Formula & Space group & Case & Functional & Result \\
\hline
tetragonal HfZn$_{2}$Al & P4/mmm, No. 123 & spin-orbit: if heavy & the Boltzmann equation for a metal (on r²SCAN's electron-phonon coupling, with PBEsol's spin-orbit correction) & resistivity due to phonon scattering at 300 K, calculated with the r2SCAN functional and any correction for spin-orbit interaction 10.68 micro-ohm cm; phonon-limited resistivity at 300 K along the most conductive direction (r2SCAN, with any spin-orbit correction) 10.10 micro-ohm cm; r2SCAN electrical resistivity anisotropy ratio (max/min, including any SOC correction) 1.19; conduction-electron mean free path at 300 K calculated with r2SCAN plus any correction for spin-orbit interaction 15.7 nm; r2SCAN Drude scattering time τ of electrons at 300 K, including any SOC correction 17.0 fs; electrical resistivity of a square nanowire 8 nm wide at 300 K (r2SCAN, with any SOC correction) 27.0 micro-ohm cm \\
triclinic Y$_{4}$CoAl$_{3}$W$_{4}$O$_{24}$ & P1, No. 1 & - & the Bethe-Salpeter equation (on r²SCAN's bands) & BSE binding energy of the lowest singlet exciton 1.675 eV; E(first non-dark singlet) − E(S$_{1}$) 1219 meV; singlet–triplet exchange splitting of the lowest exciton 629.5 meV \\
orthorhombic MgSb$_{2}$Se$_{4}$ & Pnma, No. 62 & (102) facet & r2SCAN meta-GGA & surface energy γ 0.21 J/m2 \\
trigonal K$_{2}$Ba$_{3}$Ta$_{2}$W$_{2}$O$_{15}$ & P-3m1, No. 164 & temperature: 300 & Boltzmann equation in r²SCAN & average lattice thermal conductivity at 300 K from the Boltzmann transport equation with r2SCAN 3.06 W/(m·K); lowest directional κ$_{L}$ at 300 K (r2SCAN) 2.18 W/(m·K); maximum-to-minimum directional phonon thermal conductivity ratio at 300 K from the r²SCAN functional 1.6; r2SCAN average phonon linewidth-to-frequency ratio at 300 K 2.0 %; off-diagonal fraction κ$_{OD}$/κ$_{L}$ at 300 K (BTE, r2SCAN) 17.10 % \\
tetragonal HfZr$_{2}$TiN$_{4}$ & P4/mmm, No. 123 & - & r2SCAN meta-GGA & formation energy per atom -1.88 eV per atom \\
VWSe2S2 & P-6m2 & - & r²SCAN+rVV10 & density 6.60 g/cm^3; E$_{hull}$ (compound itself excluded from the hull) 63 meV per atom; cohesive energy per atom 4.97 eV per atom; D(E$_{F}$) 0.25 per eV per atom \\
tetragonal Mn$_{2}$Fe$_{3}$Co$_{4}$ & I4/mmm, No. 139 & (001) facet & r2SCAN meta-GGA & work function 3.65 eV \\
rock-salt PbTe & Fm-3m, No. 225 & temperature: 300, bands: hse06, carriers: holes, doping: 19 & perturbation theory (r²SCAN) & optical dielectric constant (AMSET input) 23.5 \\